According to r2SCAN meta-GGA, LaPt2GaGe (P4/nmm) has a DOS at the Fermi level of 0.54 per eV per atom.
At the r2SCAN meta-GGA level, TiCo₂Pt (No. 123) shows a DOS at the Fermi level of 0.56 per eV per atom.
According to HSE06 hybrid DFT, K2TlCeSe4 (P2/m) has a magnitude of the largest Ce magnetic moment within atomic spheres of 0.95 μ_B.
According to r2SCAN meta-GGA, DyZnTl (No. 194) has an abs. cross section per particle volume (small sphere in water, 400–700 nm) of 16 μm²/μm³ and an abs. cross section per particle volume (small sphere in water, 700–1350 nm) of 5.5 μm²/μm³.
According to r2SCAN+rVV10, RbCeSeS (No. 160) has an occupied Se 4p band center relative to the valence band maximum of -2.60 eV, a number of 3p electrons per sulfur atom in filled states of 4.9 and an occupied S 3p band center relative to the valence band maximum of -3.02 eV.
According to r2SCAN+rVV10, TiGeTe₄ (No. 36) has an electron effective mass along the a axis of 0.37 m_0, an electron effective mass along [010] of 0.93 m_0 and an electron effective mass along c of 1.0 m_0.
According to r2SCAN meta-GGA, KTlIrF₆ (No. 163) has a main component Vzz of the EFG tensor at F of 17.6 ×10²¹ V/m² and a quadrupole asymmetry parameter for fluorine of 0.05.
At the r2SCAN meta-GGA level, NaYZn₂F₈ (No. 97) shows an E above hull of 52 meV atom⁻¹, a cohesive energy of the solid of 4.51 eV atom⁻¹ and a volumetric mass density of 4.45 g/cm^3.
According to r2SCAN + spin-orbit coupling, C₁₄H₁₆N₈O₄Pt (No. 2) has a r2SCAN+SOC band gap of 2.42 eV.
At the r2SCAN+rVV10 shifted to the HSE06 gap level, C₆H₄CdN₄S₂ (No. 11) shows a static index of refraction (electronic only) of 1.87, an optical dielectric constant of 3.50, a refractive index at a wavelength of 589 nm of 1.93, a double refraction at long wavelengths of 0.486, a Δn(589 nm) of 0.525 and an Abbe number of 21.
At the r2SCAN+rVV10 level, La₂MgS₄ (No. 62) shows a shear modulus G of 18.5 GPa, a Young's modulus of 50.2 GPa, a Poisson's coefficient ν of 0.35, a volumetric mass density of 3.64 g/cm^3, a B of 55.4 GPa and a universal anisotropy factor AU of 0.27.
At the r2SCAN+rVV10 level, CaSn₂Te₃ (No. 71) shows an E above hull of 28 meV atom⁻¹, a cohesive energy of the solid of 3.58 eV atom⁻¹, a volumetric mass density of 5.69 g/cm^3 and a SOC-corrected formation energy of -0.790 eV atom⁻¹.
At the r2SCAN+rVV10 level, C₂₆H₁₈Br₂N₂Ni (No. 2) shows an effective mass of electrons of 12.00 m_0.
At the r2SCAN meta-GGA level, Sr₃Zn₂Si₂ (No. 12) shows a V/N of 26.8 A^3/atom.
At the r2SCAN meta-GGA level, Gd2Pd6Si (R-3m) shows an ε2^inter(0.5 eV) of 70, an ε2^inter(0.75 eV) of 32, an ε2^inter(1 eV) of 22, an ε2^inter(1.25 eV) of 18, an ε2^inter(1.5 eV) of 16 and an ε2^inter(2 eV) of 20.
At the r2SCAN meta-GGA level, YBi2O4Cl (P4/mmm) shows a main component Vzz of the EFG tensor at O of 6.50 ×10²¹ V/m², a quadrupole asymmetry parameter for oxygen of 0.95, a magnitude of e²qQ/h at the O site of 4.02 MHz, a max. NQR freq. (O) of 1.07 MHz, a main component Vzz of the EFG tensor at Cl of 0.57 ×10²¹ V/m² and a quadrupole asymmetry parameter for chlorine of 0.00.
According to r2SCAN meta-GGA, Y₂Ni₄CuGa₃ (No. 115) has a V/N of 15.6 A^3/atom.
At the r2SCAN meta-GGA level, AgRhSe2 (C2/m) shows a number of 4d electrons per silver atom in filled states of 9.8, an occupied Ag 4d band center relative to the valence band maximum of -3.99 eV, a number of 4d electrons per rhodium atom in filled states of 8.0, an occupied Rh 4d band center relative to the valence band maximum of -2.51 eV, a number of 4p electrons per selenium atom in filled states of 4.5 and an occupied Se 4p band center relative to the valence band maximum of -3.55 eV.
According to r2SCAN meta-GGA, Ag₃SbBr₂F₆ (No. 12) has a V/N of 19.1 A^3/atom.
At the r2SCAN meta-GGA level, GdPdH₄ (No. 63) shows a formation energy from the elements of -0.50 eV atom⁻¹.
At the r2SCAN+U level, erbium iron borate (No. 155) shows a bulk/shear modulus ratio of 2.94, a speed of sound (longitudinal) of 7.49 km s⁻¹, a transverse elastic wave velocity vt of 3.62 km s⁻¹, a Debye velocity of 4.07 km s⁻¹, a Debye temperature of 565 K and a minimum phonon thermal conductivity of 1.8 W m⁻¹ K⁻¹.
At the r2SCAN meta-GGA level, YCu₄Au₈ (No. 139) shows a bulk modulus B of 136 GPa.
According to r2SCAN meta-GGA, Mg₂ZrFeRh₄ (No. 123) (remark: metallic, and in good metals electrons carry most of the heat) has a bulk/shear modulus ratio of 2.03, a speed of sound (longitudinal) of 5.73 km s⁻¹, a transverse elastic wave velocity vt of 3.12 km s⁻¹, a Debye velocity of 3.48 km s⁻¹, a Debye temperature of 421 K and a minimum phonon thermal conductivity of 1.1 W m⁻¹ K⁻¹.
According to r2SCAN+rVV10 shifted to the HSE06 gap, C6H18N4O7S2 (P-1) has an index of refraction at 7° to the b-axis for a wavelength of 589 nm of 1.60, an index of refraction at 36° to the a-axis for a wavelength of 589 nm of 1.65 and a 589 nm refractive index for polarization 49° off the c-axis of 1.66.